| crystal | symmetry | case | theory | remark | result |
|---|---|---|---|---|---|
| Ta2O5 | Pmmn, no. 59 | Rh_Ta, 25% Rh doping | DFT (LDA) | doubtful | cell spin magnetic moment 0.111 μB; largest single-site spin moment (m_max) 0.076 μB |
| Lu2O2S | P-3m1, no. 164 | N_O, 1 in every 12 substituted | DFT-r2SCAN | - | cell spin magnetic moment 1 μB; largest single-site spin moment (m_max) 0.645 μB |
| CuMgKS2 | P-1, no. 2 | P_S, 1 in every 12 substituted | DFT-PBEsol | doubtful: it relaxed to a cell whose proportions differ from the given one's by over 8% | cell spin magnetic moment 1 μB; largest single-site spin moment (m_max) 0.206 μB |
| scheelite-type MoCaO4 | I4_1/a, no. 88 | W_Ca, 1 in every 4 substituted | DFT (LDA) | doubtful: the moment doesn't fit the electron count, so bands are partly filled on this k-mesh | cell spin magnetic moment 1.327 μB; largest single-site spin moment (m_max) 0.415 μB |
| TiCdO3 | Pmc2_1, no. 26 | neutral V_Ti, 40-atom simulation cell | r2SCAN+D3(BJ)-ATM | - | cell spin magnetic moment 4 μB; largest single-site spin moment (m_max) 0.836 μB |
| In2Al3PSb4 | Imm2 | Sn substituting for Sb (site 2 of 4), 1 in 20 | r2SCAN+D3(BJ) | doubtful | cell spin magnetic moment 0.202 μB; largest single-site spin moment (m_max) 0.026 μB |
| CrLiP2O7 | P2_1, no. 4 | N_O (site 1 of 7), 1 in every 28 substituted | DFT-r2SCAN | - | cell spin magnetic moment 11 μB; largest single-site spin moment (m_max) 2.560 μB |
| InF3 | R-3c, no. 167 | Pb_In, doped at 1 in 8, biaxially strained by -1.5% in the (0001) plane | LAK | - | cell spin magnetic moment 1 μB; largest single-site spin moment (m_max) 0.364 μB |
| Cd4Zn4S5Te3 | P3m1 | neutral Zn vacancy (next to 3 S and 1 Te), 48-atom cell | WC | doubtful: the moment doesn't fit the electron count, so bands are partly filled on this k-mesh | cell spin magnetic moment 1.111 μB; largest single-site spin moment (m_max) 0.217 μB |
| NbMoCo4 | P-6m2 | Zn substituting for Co (site 2 of 3), 1 in 24 | DFT-PBEsol | - | cell spin magnetic moment 0.000 μB; largest single-site spin moment (m_max) 0.000 μB |
| NiO | R-3m, no. 166 | S_O, 1 in every 14 substituted | DFT-r2SCAN | - | cell spin magnetic moment 0.000 μB; largest single-site spin moment (m_max) 1.561 μB |
| Cu2ZnSnS4 | I-4 | Pd substituting for Zn, 1 in 4 | DFT-PBEsol | doubtful: the moment doesn't fit the electron count, so bands are partly filled on this k-mesh | cell spin magnetic moment 0.592 μB; largest single-site spin moment (m_max) 0.145 μB |
| UBa2Na2O2S4 | P-1, no. 2 | Cl_O, 1 in every 6 substituted | DFT-r2SCAN | - | cell spin magnetic moment 0.999 μB; largest single-site spin moment (m_max) 1.199 μB |
| Zn3Rb6PTe5 | P1, no. 1 | pair in the middle configuration | r2SCAN+D3(BJ) | - | cell spin magnetic moment 2 μB; largest single-site spin moment (m_max) 0.469 μB |
| L10 NiPt | P4/mmm | Cd substituting for Pt, 6.25% Cd | vdW-DF-cx+SOC | doubtful | cell spin magnetic moment 11.16 μB; largest single-site spin moment (m_max) 0.493 μB |
| InNaK2Sb2 | Cmce, no. 64 | Pb_In, 1 in every 4 substituted | TASK | doubtful | cell spin magnetic moment 1 μB |